DFT results

compound & symmetry & functional & result \\
\hline
BPd$_{3}$Sc & Pm$\bar{3}$m & DFT (PBEsol) & incompressibility 172 GPa \\
AgAu & P2$_{1}$/m & SCAN+rVV10 & V/N 16.9 A^3/atom \\